First-principles data

the reaction 3 Pt(MeCp)(CH3)3(g) + SiHCl3(g) → Pt3Si(s) + 3 cyclo[C(CH2)CHCHCHCH](g) + 2 C2H4(g) + 5 CH4(g) + 3 HCl(g) | CCSD(T) with measured sublimation enthalpies and rev-vdW-DF2's formation energy of the solid | 298 K reaction enthalpy: -1.84 eV
In-P scission intermediate (InP model cluster: InCl2(H2O)-PH2, etching species: OH⁻, solvent: water), 3 further explicit waters, etchant at 1 mol/L, hydrolysis; at this point: with the bond whole and no new group other than water on the metal | ωB97M-V/SMD//B3LYP-D4 | In-P WBO (bond to leaving group): 0.39 | central In atomic charge (IAO): 1.23 e | IAO charge on the leaving P: 0.18 e
monoclinic ZrO2, point defect Ga_i, lowest-energy structure on the migration pathway | HSE06 (remark: a rival form or path lies close; not checked against measurements) | trace of the relaxation volume tensor for q = +3, EF at the VBM: 9.7 Å3 | ΔV_rel (q = +3, EF = EC): 8.0 Å3
wurtzite AlN with 4.17% Ga and 4.17% Y on the cation sublattice, zero stress, one Al44Ga2Y2N48 special quasirandom structure (SQS) | r2SCAN+rVV10 (remark: this method missed its lab check) | basal-plane high-frequency permittivity ε∞,11, 3 ∥ c: 4.38 | ε∞ (E ∥ c): 4.54
gaseous SnEtCl2, name: dichloro(ethyl)tin | binary-encounter-Bethe (BEB) theory on Hartree-Fock orbitals with an ωB97M-V threshold (remark: not checked against measurements) | maximum of the total ionization cross section σ_ion(E) for electron collisions: 15.4 Å² | electron energy at which the ionization cross section peaks: 68 eV
oxygen vacancy with 2 incorporated fluorine atoms near the interface of amorphous SiO2 on amorphous InGaZnO4, d_int = 5.6 Å (in a-SiO2, from interface #1) | HSE06 (remark: one site in one model; the defect moves or rebonds away from this site; includes a wider rearrangement of the stack; not checked against measurements) | binding energy, positive = bound, referenced to 2 separate F interstitial atoms 3.8 Å into the amorphous SiO2, at EF = EV(a-InGaZnO4): 1.43 eV
the gas-phase reaction Sc(OtBu)3 → Sc(OH)(OtBu)2 + Me2C=CH2 | ωB97M-V//PBE0-D3(BJ) (remark: not checked against measurements) | enthalpy change of the reaction at 298 K: 67.3 kJ mol⁻¹ | ΔG_rxn at 298 K and 1 bar: 15 kJ mol⁻¹ | ΔG_rxn at 500 K and 1 bar: -23 kJ mol⁻¹ | ΔG_rxn at 700 K and 1 bar: -61 kJ mol⁻¹
wurtzite AlN in P63mc, (Mg_Al + V_N) complex, most favourable atomic arrangement for each defect charge | DD-r2SCAN (remark: not checked against measurements) | lowest diagonal component of the elastic dipole tensor in its principal axes, for charge state +1 and a Fermi level at the valence band edge (positive if it swells the crystal): 6.4 eV | P2 (principal elastic dipole components ordered P1 ≤ P2 ≤ P3, positive = expansive), q = +1, EF = E_VBM: 7.3 eV | largest principal value of the elastic dipole tensor in charge state +1 with the Fermi level at the VBM (positive for lattice expansion): 12.8 eV